| Formula | Case | Theory | Remark | log10 of net reaction events per site per second at 150 °C, disregarding competing reactions | log10 of net reaction events per site per second at 250 °C, disregarding competing reactions | log10 of net reaction events per site per second at 350 °C, disregarding competing reactions |
|---|---|---|---|---|---|---|
| methyl-terminated amorphous SiO₂ with residual OH (2.8 Si-CH₃ and 1.4 OH per nm²), a model of SiOCH | reaction O-[C6H15Si]* + Ru(EtCp)2 → O-Ru(EtCp)* + [C6H15Si]EtCp (Ru(EtCp)2 = bis(ethylcyclopentadienyl)ruthenium) at a full inhibitor layer of (tert-butyl)(dimethylamino)dimethylsilane (bound by SiMe2(tBu)(NMe2) + H* → SiC6H15* + C2H7N; 0.7 per nm²), 10 Pa gas pressure, 1.45 nm² cell | transition-state theory on r²SCAN+rVV10 | not checked against measurements; a structure isn't fully relaxed; from a constrained structure, not a true saddle; one patch of a glass that a learned potential made; the final products' energy is unknown; the slab may have a lower form; with estimated vibrations | -32.5 | -26.5 | -22.4 |